{"compound": "CaEuAgSi3(012)", "space_group": "Fmmm", "method": "r2SCAN meta-GGA", "surface energy σ [J/m²]": 0.96}
{"compound": "L10 CuAu(110)", "space_group": "P4/mmm", "method": "r2SCAN meta-GGA", "surface energy σ [J/m²]": 1.29}
{"compound": "La2MgNi16(0001)", "space_group": "R3m", "method": "r2SCAN meta-GGA", "surface energy σ [J/m²]": 1.83}
{"compound": "L12 Cu3Al", "space_group": "Pm-3m", "system": "(110) surface", "method": "r2SCAN meta-GGA", "surface energy σ [J/m²]": 1.73}
{"compound": "chalcopyrite CdSiAs2(101)", "method": "r2SCAN+rVV10", "surface energy σ [J/m²]": 0.90}
{"compound": "ZrCuGe2(101)", "space_group": "P4/nmm", "method": "r2SCAN meta-GGA", "surface energy σ [J/m²]": 1.66}
{"compound": "Mo2N", "space_group": "I41/amd", "system": "(001) surface", "method": "r2SCAN meta-GGA", "surface energy σ [J/m²]": 1.96}
{"compound": "CdZn4S5(11-21)", "space_group": "P3m1", "method": "r2SCAN meta-GGA", "remark": "may be polar", "surface energy σ [J/m²]": 0.51}
{"compound": "AlOF(001)", "space_group": "Pmmn", "method": "r2SCAN meta-GGA", "surface energy σ [J/m²]": 0.05}
{"compound": "chalcopyrite BeSiAs2", "space_group": "I-42d", "system": "(101) surface", "method": "r2SCAN meta-GGA", "surface energy σ [J/m²]": 1.07}
{"compound": "HfCuSi2", "space_group": "P4/nmm", "system": "(113) surface", "method": "r2SCAN meta-GGA", "surface energy σ [J/m²]": 1.73}
{"compound": "SrZnO2(101)", "space_group": "Pnma", "method": "r2SCAN meta-GGA", "surface energy σ [J/m²]": 0.92}
{"compound": "pyrochlore Ca2Nb2O7(331)", "method": "r2SCAN meta-GGA", "remark": "may be polar", "surface energy σ [J/m²]": 1.36}
{"compound": "ScFe2Si2(001)", "space_group": "Pbcm", "method": "r2SCAN meta-GGA", "surface energy σ [J/m²]": 1.93}
{"compound": "L21 Co2FeGa(111)", "method": "r2SCAN meta-GGA", "surface energy σ [J/m²]": 2.56}
{"compound": "CuZn2AlSe4(102)", "space_group": "I-42m", "method": "r2SCAN+rVV10", "surface energy σ [J/m²]": 0.62}